Calculated properties

cubic SnAu$_{2}$Eu (space group Fm$\bar{3}$m), biaxial ε$_{∥}$ = -1.2%, (110) plane
functional: GGA-PBEsol
net moment: 1.70 μB/atom

monoclinic RuPt$_{2}$CoSi$_{4}$ (space group Pm), external pressure of 4.5 GPa
functional: r²SCAN
net moment: 0.03 μB/atom

CuWO4 (space group P-1), -0.5% uniaxial strain along [010]
functional: GGA-PBE
remark: doubtful
net moment: 0.17 μB/atom

orthorhombic manganese monosulfide (MnS) (space group Cmc2$_{1}$), +1% [001] uniaxial strain
functional: vdW-DF-cx
net moment: 0.00 μB/atom